DFT results

At the HSE06-D3(BJ) on r²SCAN+rVV10 geometries level, SnSSe (S-Sn-Se from the top) on SnS₂ halfway between AbC AbC and AbC BcA stacking (site order bottom to top, uppercase = anion, coherently strained layers) (remark: not checked against measurements; sensitive to the layer spacing, which this method didn't relax) shows a total energy relative to the AbC AbC-stacked bilayer of 30.94 meV per unit cell. At the r²SCAN level, TiB₂ (space group P6/mmm, hexagonal) (structure type AlB₂, tensile axis ∥ [21̄1̄0], other σij = 0) (remark: not checked against measurements; in r2SCAN an instability sets in before the peak) shows an engineering tensile strain at peak stress of 25 %. At the r²SCAN on HSE06 geometries level, the C(N)-P(Si) complex in Si₂N₂O (space group Cmc2₁, orthorhombic) (charge -1, spin 1/2, about C1 symmetry, nucleus: P with 1 C at 1.71 Å, 1 O at 1.74 Å and 2 N at 1.74 to 1.86 Å, part of the defect and with the most spin) (remark: this charge is never the stable one) shows a local spin population from Voronoi analysis of 0.457 electrons. At the harmonic transition-state theory on RPBE//rev-vdW-DF2 level, cyclo[CH₂CH₂CH₂CH₂CH₂](ads) → cyclo[CH₂CH₂CH₂CH₂CH](ads) + H(ads) on Al/Cu-terminated CuAl(001) (η2 phase, axes b < c < a) shows a log10(k_rev/s⁻¹) at 300 °C, per site at unit coverages of 1.8 and a log10 of the reactive sticking probability at 300 °C of -17.2. According to DD-PBE0, oxygen interstitial (O_i) in amorphous In-Zn oxide with In:Zn = 1:1 (at a site where it sits at charge 0 as a peroxide ion, one O bonded to Zn at 1.96 and 2.09 Å, the other O to Zn at 2.06 Å and In at 2.13 Å, EF at the CBM, referenced to ½O₂) (remark: a learned potential made the glass; not checked against measurements, and a related check on crystals missed; a single hole may be bound too weakly; one site in one model) has a formation energy of the defect in the -1 charge state of 0.72 eV. According to r²SCAN, Hf₀.₅Zr₀.₅O₂ with the monoclinic P21/c structure and dual cation substitution by Ba (6.25%) and Nb (12.5%) (fully relaxed, single Hf₁₃Zr₁₃Nb₄Ba₂O₆₄ SQS) (remark: the monoclinic phase is strongly distorted) has a mean static dielectric constant at fixed strain of 22.6, a lowest eigenvalue of the clamped static dielectric tensor of 17.5, an intermediate principal static dielectric constant (strain-clamped) of 23.4 and a maximum principal value of the clamped static dielectric tensor (constant strain) of 27.0. According to HSE, the Mo(C) defect in diamond (C) (charge +1, spin 1/2, about C2v symmetry, nucleus: Mo with 12 C at 1.85 to 2.57 Å, part of the defect and with the most spin) (remark: transition-metal guests' couplings missed their lab check; the orbital term is left out, and may be large) has a ⁹⁵Mo hyperfine A-tensor eigenvalue with the smallest absolute value of 28.5 MHz, a middle-magnitude principal component of the molybdenum-95 hyperfine interaction of 29.5 MHz, a ⁹⁵Mo principal hyperfine coupling constant of largest magnitude of 116 MHz and a ⁹⁵Mo Fermi-contact coupling AFC (core-polarization part) of 15.1 MHz. At the RPBE on r²SCAN+rVV10 geometries level, a ferroelectric o-phase (Pca21) Hf₀.₅Zr₀.₅O₂ (001) layer between two grounded Ta-terminated TaN (111) contacts (t = 8 cation layers, ordered alloy, B1 TaN strain-matched to the film, abrupt monodomain model, P = 0 for cubic fluorite, 1/2 excess F per outermost cation at the top interface, P pointing from top to bottom) (remark: not checked against measurements; an electrode reconstructed) shows a normal component of the electric field within the film (negative if directed against the polarisation) of 2.4 MV/cm. According to TASK, Se substituted for the threefold-coordinated N of a dangling bond backed by three Ga, near the interface of Si₃N₄ with the polar faces of GaN (1.1 Å deep in GaN, interface 2, N-face (0001̄) GaN/Si₃N₄) (remark: one site in one model; a metastable level in HSE06; the defect moves or rebonds away from this site; the carrier is trapped on other atoms nearby; its depth differs with its charge; the same calculation in HSE06 missed its lab check) has an ε(+2/+1) − E_VBM, GaN of 0.98 eV. At the RPBE at r²SCAN's lattice level, Si on Al's site next to interstitial O in alpha-Al2O3 (space group R-3c) (charge +1, C1 symmetry, local vibrational mode: the 2nd highest of 2, shared by the defect's O and Si) (remark: its lab check passed, but had no case like this) shows a harmonic vibrational wavenumber of 921 cm^-1. According to HSE06 on r²SCAN geometries, an O atom (bonded to 2 Ga and 1 Zn; 2.97 Å from the defect) at interstitial H (charge -1; as a hydroxyl; nearest metals Ga at 2.4 Å, Ga at 2.5 Å, Ga at 2.6 Å, Ga at 2.6 Å and Ga at 2.9 Å) in amorphous ternary oxide containing gallium and zinc in a mole ratio of 5 to 1 (remark: such values missed their lab check; a learned potential made the glass; metals trap two of the electrons; includes a lasting rearrangement of the glass) has a NQCC C_Q for ¹⁷O of 5.73 MHz. According to r²SCAN, N substituting for Si at an undissociated screw dislocation in SiC (space group F4̄3m, cubic) (Burgers vector 1/2⟨110⟩, line along ⟨110⟩, core structure: glide set, reconstructed with a double period, one defect per 12.3 Å of line) has a nearest-neighbor distance of N at the dislocation core, charge state +1 of 1.33 Å, a Löwdin charge on N at the dislocation core in charge state +1 of -0.22 e, a distance of the lowest-energy site from the dislocation core centre, charge state +1 of 0.9 Å and an excess Voronoi volume, in the undecorated dislocation core, of the lowest-energy site for defect charge +1 of 17.9 %. At the r²SCAN on HSE06 geometries level, Sc on Zr's site next to a vacancy of O in monoclinic ZrO2 (space group P21/c) (charge 0, spin 1/2, on the O site with 3 Zr at a mean 2.09 Å, about C1 symmetry, nucleus: O with 2 Zr at 2.03 to 2.06 Å and 1 Sc at 2.13 Å, 3.62 Å from the atom with the most spin) shows a quadrupolar coupling constant χ of oxygen-17 of 0.85 MHz and a local spin population from Voronoi analysis of 0.033 electrons. At the r²SCAN level, an O atom (bonded to 3 In and 1 Zn; 3.95 Å from the defect) at interstitial H (charge +1; as a hydroxyl; nearest metals Zn at 2.5 Å, Zn at 2.5 Å, Zn at 2.7 Å, Zn at 2.7 Å and In at 2.8 Å) in amorphous In-Zn oxide (In:Zn = 1:2) (remark: such values missed their lab check; a learned potential made the glass; the sign means little, as η is near 1) shows a NQCC C_Q for ¹⁷O of 2.35 MHz and an electric field gradient asymmetry parameter of 0.92. At the r²SCAN on HSE06 geometries level, Sn on Si's site next to Zr on Si's site in alpha-quartz SiO2 (space group P3221) (charge +1, spin 1/2, about C1 symmetry, nucleus: O with 1 Sn at 2.01 Å and 1 Zr at 2.33 Å, with the most spin) shows a quadrupolar coupling constant χ of oxygen-17 of -13.2 MHz and a local spin population from Voronoi analysis of 0.892 electrons. At the HSE06 + one-dimensional multiphonon theory level, the Ge(Si)-Nᵢ complex in Si (total magnetization (μB): 1 for q = 0, 0 for q = -1, metastable minimum for q = -1) (remark: such values missed their lab check badly, and real capture can be far faster) shows an electron capture cross section by direct multiphonon emission at 300 K for the defect in charge state 0 of 3.8e-14 cm², an electron capture cross section by direct multiphonon emission at 150 K for the defect in charge state 0 of 5.9e-14 cm², an electron capture cross section by direct multiphonon emission at 450 K for the defect in charge state 0 of 2.8e-14 cm², an electron capture coefficient Cn at 300 K by direct multiphonon capture, initial charge state 0 of 8e-07 cm³/s and an activation energy of the electron capture cross-section near 300 K, charge state 0 of -0.02 eV.